First-principles data

An O atom (neighbours Ga at 1.83 Å (which has 4 O), Ga at 1.93 Å (5 O), Ga at 1.99 Å (5 O); 2.71 Å from the defect) at an O vacancy (charge +2; the missing O was bonded to 1 In and 2 Ga; nearest metals In at 2.0 Å, Ga at 2.7 Å, Ga at 3.0 Å, Ga at 3.2 Å and Ga at 3.7 Å) in low-density a-InGaZnO$_{4}$ model with ρ = 4.75 g·cm⁻³ was studied in HSE06 ΔSCF on r²SCAN geometries (remark: not checked against measurements; a learned potential made the glass; includes a lasting rearrangement of the glass; without the cell's charged background, about 0.2 eV higher per unit of positive charge), where its ΔBE(O 1s) relative to the O mean in the defect-free film equals 0.24 eV.